binary-encounter-Bethe (BEB) theory on G0W0 levels//ωB97X-D3(BJ) run on gaseous Li(dmae), name: (2-dimethylaminoethoxo)lithium (remark: not checked against measurements) finished: total electron-impact ionization cross section at 50 eV = 17.2 Å², total electron-impact ionization cross section at 70 eV = 18.2 Å², total electron-impact ionization cross section at 100 eV = 17.8 Å², total electron-impact ionization cross section at 200 eV = 14.2 Å², total electron-impact ionization cross section at 500 eV = 8.35 Å², total electron-impact ionization cross section at 1000 eV = 5.07 Å²
optB88-vdW//rev-vdW-DF2 run on AlI3 adsorbed on Al-terminated Al3Ti(110) precovered with 15.0 F per nm², 1.4 nm² cell (remark: the same calculation in rev-vdW-DF2 missed its lab check on clean surfaces; the surface itself rearranges; it may split as it lands; an adsorbed state may be short-lived; the layer has a lower arrangement that the search missed; may include a further rebuilding of the surface; it binds differently on the clean surface) finished: change in adsorption energy from the clean surface (positive if weaker) = 1.08 eV
ωB97X-D3(BJ) run on transition state of the gas-phase protolysis Pt(MeCp)(CH3)3 + HBr → Pt(MeCp)(CH3)2Br + CH4, step 2 of the 2-step singlet mechanism finished: H-C distance (bond that the reaction forms) = 1.14 Å, H-C Mayer bond order (bond that the reaction forms) = 0.77
DFT (PBEsol) run on P21/c Hf₀.₂₅Zr₀.₇₅O₂ with 3.12% of the cations replaced by Si, fully relaxed, single Zr₂₄Hf₇SiO₆₄ SQS (remark: not checked against measurements) finished: energy relative to the polar Pca21 phase = -49.3 meV per formula unit
rev-vdW-DF2 run on bond-breaking step CH₃CH(CH₃)OH* → CH₃CH(CH₃)O* + H* on chlorine-precovered rhodium (111), 6.0 Cl nm⁻², in-plane cell area 1.01 nm² finished: O-H distance in the transition state (breaking bond) = 1.56 Å, magnitude of the transition state's imaginary frequency (rigid slab) = 871 cm-1, net Bader charge on the adsorbate in the transition state = -0.24 e, zero-point correction to the forward barrier = -0.21 eV
DFT (r2SCAN) run on O vacancy in amorphous In–Si–O with a cation ratio In:Si of 5:1, per-site values, averaged (remark: a learned potential made the glass; not checked against measurements) finished: lowest single-hop barrier (charge +2, the vacancy moves) = 0.67 eV
RPBE at r2SCAN's lattice run on ZB gallium(III) arsenide, lithium interstitial paired with magnesium substituting for gallium (Liᵢ–Mg_Ga), charge 0, C2v symmetry, local vibrational mode: the 3rd highest of 6 finished: harmonic wavenumber (64-site cell, one k-point) = 381 cm-1
vdW-DF2 run on OH adsorbed on the clean TiC(100) surface, coverage 0.82 per nm², reacted: split into O (on C and Ti) and H (on C), 1 O-H bond opened (remark: the same calculation in r2SCAN+rVV10 missed its lab check; other products may be lower) finished: reactive adsorption energy from the gas (negative if exothermic) = -3.28 eV
RPBE on rescaled r2SCAN geometries run on Al₂Sc (#227), substrate-free layer, 0.5 nm thick, parallel to the (100) plane, Al-terminated 5-layer film (both faces), at 300 K, current along the more conducting of the in-plane <110> axes (remark: not checked against measurements) finished: ballistic conductance per width (Fermi level shifted by -0.2 eV) = 3.80 G₀/nm, ballistic conductance per width (Fermi level shifted by -0.1 eV) = 3.68 G₀/nm, ballistic conductance per width (Fermi level shifted by +0.1 eV) = 2.85 G₀/nm, ballistic conductance per width (Fermi level shifted by +0.2 eV) = 2.78 G₀/nm
r2SCAN molecular dynamics run on H-terminated Si(110) (initially one H per surface Si) with 4.8 H atoms per nm² replaced by F, recoil ejection of F from the surface, outward normal impulse on the fluorine atom, bound to 1 surface silicon atom and recessed 0.01 Å from the highest atom, 1.25 nm² simulation cell at 0 K (remark: this method missed its lab check on differences between elements' cohesive energies) finished: threshold recoil energy = 7.01 eV, ratio of the threshold recoil energy to the frozen-atom removal energy = 1.21
DFT (LDA) run on Ca-doped tetragonal (P42/nmc) Hf₀.₅Zr₀.₅O₂ with Ca on 6.25% of cation sites and compensating vacancies on 3.12% of O sites, polar-phase (001) in-plane lattice, ε∥ = +2%, this phase in its lowest-energy epitaxial orientation, single quasirandom Hf₁₅Zr₁₅Ca₂O₆₂ supercell (remark: the same calculation in r2SCAN+rVV10 missed its lab check; the tetragonal cell is distorted, and is tetragonal only on average) finished: energy relative to the polar Pca21 film = -3.8 meV per formula unit
ωB97M-V//ωB97X-D3(BJ) run on product complex of the gas-phase ligand exchange Sb(N(CH3)2)3 + AlH3 → SbH(N(CH3)2)2 + AlH2(N(CH3)2), spin multiplicity 1 (remark: not checked against measurements) finished: enthalpy at 298 K relative to the separated reactants = -223.5 kJ/mol
DFT (r2SCAN) run on amorphous ternary oxide containing gallium and zinc in a mole ratio of 1 to 5, Zn atom (neighbours O at 1.94, 1.94, 2.06, 2.14 and 2.35 Å; nearest metal Zn at 2.95 Å; 2.51 Å from the defect) at interstitial H (charge +1; as a hydroxyl; nearest metals Zn at 2.4 Å, Zn at 2.4 Å, Zn at 2.5 Å, Zn at 2.6 Å and Zn at 2.8 Å) (remark: such values missed their lab check; a learned potential made the glass; includes a lasting rearrangement of the glass) finished: quadrupole coupling C_Q of ⁶⁷Zn = -25.1 MHz, field-gradient asymmetry η = 0.20
r2SCAN+rVV10 run on rearranged form of fluorinated α-Al2O3(1-102), with terminal F and bridging F, after adsorbing 3.3 HF per nm², surface area of 1.22 nm² per cell (remark: a rebuilt layer, which a real surface needn't reach; from a provisional projection) finished: mean ICOHP of the intact back bonds to F, O before the modification (lifted surface Al bonded to 1 F of the added atoms) = -5.23 eV, mean ICOHP of the intact back bonds to F, O after the modification (lifted surface Al bonded to 1 F of the added atoms) = -5.08 eV
HISS run on Si₂Ge-back-bonded Ge dangling bond near the interface of SiO₂ with strain-free Si₀.₂₅Ge₀.₇₅(001), 1.4 Å into the Si0.25Ge0.75 from interface 1, total charge 0, reaction: Ge• + HCl → Ge-Cl + H (remark: one path at one site in one model; not checked against measurements) finished: reaction energy from separated reactants to separated products = 1.53 eV
r2SCAN+rVV10 run on Ba- and Nb-codoped o-HfO₂ (Pca2₁), Ba at 3.12% and Nb at 6.25% of the cation sublattice, zero stress, one Hf₂₉Nb₂BaO₆₄ SQS supercell, coherent switching, oxygen moving across the cation planes, Pbcm pathway finished: mean travel of the anions relative to the cations = 0.688 Å, effective charge of an anion over its travel = -2.04 e
DFT (r2SCAN) run on amorphous 1:3:2 indium-gallium-zinc oxide, Ga atom (bonded to 5 O; 2.36 Å from the defect) at an O vacancy holding one H (charge +1; as H on metal; the missing O was bonded to 1 Ga and 3 Zn; nearest metals Zn at 1.9 Å, Zn at 1.9 Å, Ga at 2.4 Å, Zn at 3.0 Å and Ga at 3.4 Å) (remark: not checked against measurements; a learned potential made the glass; without the cell's charged background, about 0.2 eV higher per unit of positive charge; with the core hole its sign may differ) finished: initial-state Ga 1s binding-energy shift (relative to its element's mean in the defect-free film) = 0.08 eV, initial-state Ga 1s binding-energy shift (relative to the same atom without the defect) = 0.30 eV
hybrid DFT (HSE06) run on interstitial hydrogen close to the interface between pseudomorphic Al₀.₅Ga₀.₅N and GaN(0001), 2.6 Å into the Al0.5Ga0.5N from interface 2, the N face, (000-1), of GaN against Al0.5Ga0.5N, bonded to 1 Ga + 1 N at charge +1, bonded to 1 Al + 2 Ga at charge -1 (remark: one site in one model; this method missed its lab check) finished: effective correlation energy U (charge 0) = -1.79 eV
ωB97M-V//ωB97X-D3(BJ) run on protonolysis channel of the gas-phase Ga(CH₃)₃ + HN(CH₃)₂ reaction leading to Ga(N(CH₃)₂)(CH₃)₂ + CH₄ (remark: this method missed its lab check on activation energies) finished: activation enthalpy at 298 K (from separated reactants, singlet path) = 54.7 kJ/mol
PBEsol + Landauer transport run on W substituting for Cu at the Σ5 (310)[001] symmetric tilt grain boundary in θ-CuAl2, 1.1 solute atoms per nm² (remark: the same calculation in r2SCAN missed its lab check on pure metals' clean boundaries; may include another fault beside the boundary; may not be converged) finished: specific resistance added to the clean boundary's = 0.383 fΩ m², specific resistance = 0.830 fΩ m², mean electron reflection probability = 44.3 %, Landauer conductance per area = 0.5333 ×10¹⁵ S/m²
DFT (r2SCAN) run on rhombohedral LaAlO3 (R-3c), Ni on Al's site, net spin 0 μB at charge +1 and 1 μB at charge 0 (remark: such barriers missed their lab check, and real ones can be far lower) finished: Marcus capture barrier (electron capture at charge +1) = 1.38 eV, classical capture barrier from the configuration-coordinate curves (hole capture at charge 0) = 0.01 eV, Marcus capture barrier (hole capture at charge 0) = 0.00 eV
r2SCAN molecular dynamics run on aluminum arsenide (#216), lattice As atom given an initial recoil energy, 144-atom cell, T = 0 K, struck atom bound to 4 Al atoms, initial momentum tilted about 3° from [110] and 33° from the direction of a bonding partner, As atom 4.0 Å forward along the recoil axis at a lateral offset of 0.2 Å (remark: not checked against measurements; from the kinematics of one head-on collision with a free atom) finished: minimum H ion energy to give the threshold recoil (for any lasting damage) = 594 eV, minimum He ion energy to give the threshold recoil (for any lasting damage) = 161 eV, minimum B ion energy to give the threshold recoil (for any lasting damage) = 70.6 eV, minimum F ion energy to give the threshold recoil (for any lasting damage) = 48.2 eV, minimum Ar ion energy to give the threshold recoil (for any lasting damage) = 34.3 eV, minimum As ion energy to give the threshold recoil (for any lasting damage) = 31.1 eV
r2SCAN-D4/SMD//B3LYP-D4 with no outer waters run on aqueous conversion of [Co(C7H5O2)(H2O)5]⁺ (octahedral, quartet, ligand bound by 1 carboxyl O) to [Co(C7H5O2)(H2O)4]⁺ (octahedral, quartet, ligand bound by 2 carboxyl O), balanced by liquid water; ligand, in any protonation state: benzoate (remark: not checked against measurements) finished: standard Gibbs energy change at 25 °C = -1.1 kJ/mol
DLPNO-CCSD(T)/CBS//B3LYP-D4 plus ωB97M-V/SMD solvation run on HF-induced Si–O bond scission in Si(CH₃)(OH)₂–OSiH₃ (low-k OSG cluster model) in water, no extra explicit waters, [etchant] = 1 mol/L, by an associative mechanism (remark: this method missed its lab check) finished: Gibbs energy barrier at 25 °C (largest rise from the reactants or any minimum reached first) = 108.1 kJ/mol, log10 of the Eyring rate per bond in s⁻¹ (25 °C, 1 mol/L of etchant) = -6.1